## VCr3Mn (Cmmm), (100) surface
DFT-r2SCAN results
surface energy: 2.43 J m⁻²

## HfFe$_{4}$Si$_{2}$ (021) (Pnnm)
DFT-r2SCAN results
surface energy: 2.43 J m⁻²

## S (21$\bar{3}$1) (R$\bar{3}$)
r²SCAN+D4 results
surface energy: 0.16 J m⁻²

## Cs$_{3}$TlSc$_{2}$Te$_{6}$ (130) (C2/c)
DFT-r2SCAN results
surface energy: 0.09 J m⁻²

## Ti12Mn12N5 (F-43m), (110) surface
DFT-r2SCAN results
surface energy: 2.28 J m⁻²

## NbCr$_{2}$C$_{2}$ (0001) (P$\bar{3}$m1)
DFT-r2SCAN results
surface energy: 1.65 J m⁻²

## cubic ZrO$_{2}$ (331) (Fm$\bar{3}$m)
DFT-r2SCAN results
surface energy: 1.23 J m⁻²
experiment: ZrO2 (monoclinic, P21/c): mean surface energy 1.9 J/m² (surface enthalpy, derived from calorimetric data)

## LiFeP$_{2}$O$_{7}$ (010) (P$\bar{1}$)
r²SCAN+U results
remark: may be polar
surface energy: 0.55 J m⁻²

## MoMn$_{5}$C$_{3}$ (021) (Cm)
DFT-r2SCAN results
surface energy: 2.05 J m⁻²

## MnFe8 (I4/mmm), (310) surface
DFT-r2SCAN results
surface energy: 2.42 J m⁻²

## Zr$_{3}$O (11$\bar{2}$2) (P6$_{3}$22)
DFT-r2SCAN results
surface energy: 1.97 J m⁻²

## Ca$_{2}$B$_{6}$O$_{11}$ (111) (P4bm)
DFT-r2SCAN results
surface energy: 0.73 J m⁻²